Q: What does DFT-LDA give for Ba8Rh2AsP (P-1)?
A: The density of electronic states g(E) within roughly 0.4 eV on either side of the Fermi level is 0.595 states/eV per atom.

Q: What does DFT-LDA give for an aluminum dopant on a germanium site (Al_Ge) (site 4 of 5) in Ge5Si2C (Pm, No. 6) (10% Al substitution)?
A: The density of electronic states g(E) within roughly 0.4 eV on either side of the Fermi level is 0.194 states/eV per atom.

Task: estimate the DFT (PBEsol) result for the (10-10) surface of La6RhSn2 (P-62m) (22.0 Å film).
Answer: E_surf 0.94 J m-2

Q: What does r2SCAN meta-GGA give for Al2PSb (R3m, No. 160)?
A: The V/N is 24.8 A^3/atom.

Q: What does r2SCAN meta-GGA give for SnAuNiSb (P3m1, No. 156)?
A: The V/N is 19.9 A^3/atom.

Q: What does r2SCAN meta-GGA give for In7P6As (Imm2, No. 44)?
A: The unit-cell edge length a is 4.198 angstrom, the unit-cell edge length b is 29.38 angstrom and the unit cell dimension c is 5.933 angstrom.

Q: What does r2SCAN meta-GGA give for a (11-20)-oriented AuCaAs surface (P-6m2, No. 187) (19.5-Å-thick slab)?
A: The workfunction is 3.87 eV.

Q: What does HISS give for a (0 0 1)-oriented Ti2CoS4 surface (C2/m, No. 12) (5.1-Å-thick slab)?
A: The density of electronic states g(E) within roughly 0.2 eV on either side of the Fermi level is 0.194 states/eV per atom.